Within HSE06 on r2SCAN geometries, a Zn atom (bonded to 5 O; to 4 O without the defect; 2.80 Å from the defect) at an O vacancy (charge +2; the missing O was bonded to 2 In and 2 Zn; nearest metals In at 2.4 Å, In at 2.4 Å, Zn at 2.5 Å, Zn at 2.5 Å and Zn at 2.8 Å) in amorphous indium-zinc oxide (1:2 In:Zn) (remark: such values missed their lab check; a learned potential made the glass; includes a lasting rearrangement of the glass) is found to have a zinc-67 quadrupolar coupling C_Q of -20.1 MHz.